Calculated properties

Q: What does r2SCAN with spin–orbit coupling give for RhPO4 [Imma]?
A: The valence spin splitting is 0.00 meV, the valence spin splitting coefficient α is 0.00 eV Å, the conduction spin splitting is 0.00 meV and the conduction spin splitting coefficient α is 0.00 eV Å.

Q: What does r2SCAN with spin–orbit coupling give for LiPbBiF₈ [I-4]?
A: The valence spin splitting is 0.00 meV, the conduction spin splitting is 15 meV and the conduction spin splitting coefficient α is 0.11 eV Å.

Task: estimate the r2SCAN with spin–orbit coupling result for Rb₂LiBiCl₆ [Fm-3m].
Answer: valence spin splitting 0.00 meV, valence spin splitting coefficient α 0.00 eV Å, conduction spin splitting 0.00 meV and conduction spin splitting coefficient α 0.00 eV Å

Q: What does r2SCAN with spin–orbit coupling give for lithium hexafluoroaurate [R-3]?
A: The valence spin splitting is 0.00 meV, the valence spin splitting coefficient α is 0.00 eV Å, the conduction spin splitting is 0.00 meV and the conduction spin splitting coefficient α is 0.00 eV Å.

Task: estimate the r2SCAN with spin–orbit coupling result for LaClF₂ [Cmcm].
Answer: valence spin splitting 0.00 meV, valence spin splitting coefficient α 0.00 eV Å, conduction spin splitting 0.00 meV and conduction spin splitting coefficient α 0.00 eV Å

Q: What does r2SCAN with spin–orbit coupling give for magnesium antimonide [C2/m]?
A: The valence spin splitting is 0.00 meV, the valence spin splitting coefficient α is 0.00 eV Å, the conduction spin splitting is 0.00 meV and the conduction spin splitting coefficient α is 0.00 eV Å.

Task: estimate the r2SCAN with spin–orbit coupling result for Na₂CuNbS₄ [P-42m].
Answer: valence spin splitting 0.00 meV and conduction spin splitting 0.00 meV

Q: What does r2SCAN with spin–orbit coupling give for C12H24CdCl6N4O2 [P-1]?
A: The valence spin splitting is 0.00 meV, the valence spin splitting coefficient α is 0.00 eV Å, the conduction spin splitting is 0.00 meV and the conduction spin splitting coefficient α is 0.00 eV Å.